DFT results

According to SevenNet-l3i5 (machine-learned potential), Cd$_3$MgZn$_2$Te$_6$ [P31m] has a formation energy from the elements of -0.53 eV/atom.